First-principles data

CH3CH2CH3* on the N-terminated ε-TaN(10-11) surface
functional: rev-vdW-DF2
shortest C–Ta bond length between adsorbate and surface: 2.68 angstrom
shortest H–Ta bond length between adsorbate and surface: 2.19 angstrom
C–C bond length in the adsorbate: 1.52 angstrom